[DFT-PBEsol] Zr3Al3C5 [P63/mmc]: enthalpy of formation = -0.6 eV atom⁻¹
[G0W0 with the Bethe-Salpeter equation (from r²SCAN)] O6SnTi2 [No. 162] (remark: estimated for the indirect exciton, with the direct one at 3.68 eV): calculated G0W0+BSE optical gap = 3.20 eV
[DFT-HSE06] Bi15CoO48Y16 [No. 1]: calculated band-gap energy = 3.0 eV
[DFT-r2SCAN] Ag3Ge5P6 [No. 217], (110)-oriented surface (remark: perhaps lowered by a distortion): surface energy σ = 1.0 J/m²
[DFT-r2SCAN] CuIr6O36Sc17 [No. 1]: G-modulus = 63 GPa, Young modulus = 169 GPa
[r²SCAN+D4] AsBiSe3 [No. 160]: G-modulus = 18 GPa, Young modulus = 45 GPa
[DFT-r2SCAN] inverse spinel NiFe2O4 [Imma], (110) surface (remark: may be polar): surface energy σ = 1.5 J/m²
[DFT-r2SCAN] Co3Ga16Y4 [No. 123]: bulk elastic modulus = 97 GPa